formula	symmetry	case	theory	remark	result	measured
Ga₂AlAs₃	Imm2	-	AM05	-	V/N 22.9 Å³/atom	-
Cd₃PSb	Cmme	-	PET-OMat-S (machine-learned potential)	-	modulus of rigidity (Hill average) 10.94 GPa; modulus of elasticity (Hill average) 30.15 GPa	-
La2FeScO6	P4/mmm	at 20 GPa	AM05	-	density of states within about 0.2 eV of the Fermi energy 0.317 states/eV per atom; spin polarization near E_F -77.45 %; largest on-site spin moment 2.034 Bohr magnetons	-
CdCuH₂F₂	Cmmm	-	DFT (PBEsol)	doubtful: it includes the strain energy of another functional's geometry	formation energy -0.74 eV/atom	-
Sr₂LaRuO₆	R3̄	-	SevenNet-l3i5 (machine-learned potential)	-	formation energy -2.36 eV/atom	-
In₂AsP	P4̄m2	-2.4% (001) biaxial strain	GFN1-xTB (tight binding)	-	V/N 26.8 Å³/atom	-
KInS₂	R3̄m	ε_biax = +1.5% in the (0001) plane, all other strains zero	DFT (PBEsol)	-	average nearest-neighbor distance ⟨d_NN⟩ 2.797 Å; shortest S–neighbor distance in the first coordination shell 2.673 Å; first-shell S bond distance (max.) 2.673 Å	-
potassium yttrium tetrafluoride	R3̄m	-	DFT (PBEsol)	doubtful	hole conductivity effective mass (directional harmonic mean) 4.180 mₑ	-
Cu₂CN₂	I4/mmm	ε_biax = -2.25% in the (100) plane, all other strains zero	vdW-DF-cx	-	calculated minimum direct energy gap 1.607 eV	-
Ta5Al2C3	R-3m	-	DFT (PBE)	-	density of states within about 0.2 eV of the Fermi energy 0.213 states/eV per atom	-
FeCrO4	-	sheet, -3% uniaxial strain in its plane, at right angles to a shortest lattice vector	DFT (PBEsol)	-	work function φ 7.04 eV	-
PbCdSeTe	R3m	-	r2SCAN meta-GGA	without LO-TO splitting	maximum zone-center phonon frequency (no LO-TO splitting) 133 cm⁻¹	-
Ga₆As₂PSb₃	P31m	-	DFT (PBE)	-	density 5.076 g/cm^3; average nearest-neighbor distance ⟨d_NN⟩ 2.503 Å; unit cell dimension a 7.258 Å; unit cell dimension c 6.916 Å; mean bond length between the Ga site and its 4 nearest neighbours 2.578 Å	-
SnGeSi	C2/m	-	DFT (PBEsol)	-	formation energy 0.07 eV/atom	-
SrFe₂SnO₆	P4/mmm	1.5 GPa	r2SCAN meta-GGA	-	net magnetization 0.73 μB/atom	-
CdS	P63mc	on the lattice of CdSe	PBE+rVV10L	-	bulk elastic modulus 29 GPa	unstrained CdS (wurtzite, P63mc): bulk modulus 62 GPa (298 K)
Ba₂HgZnO₄	P2	-	DFT (PBE)	-	calculated E_gap 1.64 eV	-
Pd2AuIn	Fm-3m	-	DFT (PBEsol)	-	V/N 16.3 Å³/atom	-
InGaPAs	R3m	+1.5% axial strain in the [0001] direction	DFT (PBEsol)	-	unit cell dimension a 4.055 Å; unit cell dimension c 20.42 Å; density 4.974 g/cm^3; average nearest-neighbor distance ⟨d_NN⟩ 2.481 Å; shortest Ga–neighbor distance in the first coordination shell 2.451 Å; first-shell Ga bond distance (max.) 2.461 Å	-
Rb2Cu2Cl3Br3	Cm	-	DFT (PBEsol)	-	V/N 25.7 Å³/atom	-
Nb₂SiC	P4/mmm	-	PET-OMAD-S (machine-learned potential)	-	formation energy -0.08 eV/atom	-
NbWS₃Te	Pmm2	+0.8% axial strain in the [001] direction	PBE+D3(BJ)	-	density of states within about 0.4 eV of the Fermi energy 0.461 states/eV per atom; energy relative to the unstrained structure 0.691 meV atom⁻¹; σ (uniaxial, tension positive) 0.783 GPa	-
arsenic(V) fluoride	P6₃/mmc	-	optB88-vdW	doubtful	hole conductivity effective mass (directional harmonic mean) 7.227 mₑ	-
Co2NiAg	F-43m	at 10 GPa	DFT (PBE)	-	density of states within about 0.2 eV of the Fermi energy 1.344 states/eV per atom; average Fermi velocity 1.874 10⁵ m/s; spin polarization near E_F -78.02 %; largest on-site spin moment 1.857 Bohr magnetons	-